Calculated properties

Hf2 Mo1 N4 Ti1 [P2/m] by MACE-MPA-0 (machine-learned potential) → volume per atom 10.9 Å³ per atom
Al3 Cu2 Rh1 Zr3 [P-62m] by DFT (PBEsol) → DOS within ~0.2 eV of E_F 0.804 states/eV per atom, isotropic shear modulus μ (Hill approximation) 68.08 GPa, E_Hill 175.9 GPa, C11 220.0 GPa, C12 87.11 GPa, C13 116.8 GPa
N2 Ti3 Zn1 [P6_3/mmc] by DFT (PBEsol) → ρ(300 K) 42.0 μΩ-cm
ordered Mg0.125Zn0.875O [P3m1], (0001) in-plane biaxial strain of +3%, no out-of-plane cell relaxation by MGGAC → calculated bandgap energy 1.58 eV